First-principles data

monoclinic PuS3Tl2 (P2_1/m, #11) was studied in r2SCAN+rVV10, where its calculated band gap equals 0.35 eV. Within HSE06, orthorhombic CuNiRhS4 (Imma, #74) is found to have a calculated band gap of 0.10 eV. Rb3LiCe2Se6 (C2/m) was studied in HSE06, where its calculated band gap equals 2.02 eV. orthorhombic Au2KRbS2 (Amm2, #38) was studied in HSE06, where its calculated band gap equals 2.91 eV. Within HSE06, monoclinic BrO2Rb2 (C2/m, #12) is found to have a calculated band gap of 2.76 eV. Within HSE06, tetragonal Cu2LaLuO2S2 (P4mm, #99) is found to have a calculated band gap of 2.43 eV. Within HSE06, triclinic F2O3Se2 (P-1, #2) is found to have a calculated band gap of 5.14 eV. Within r2SCAN, tetragonal In2MgPd9 (P4/mmm, #123) is found to have a calculated band gap of 0.00 eV.